First-principles data

DFT-PBEsol run on L12 Fe₃Ni, (111) slab, 6.1 Å thick film finished: surface formation energy = 2.56 J/m^2
PET-OMat-S (machine-learned potential) run on L10 CoNi, (110) slab, 8.6 Å thick film finished: surface formation energy = 2.50 J/m^2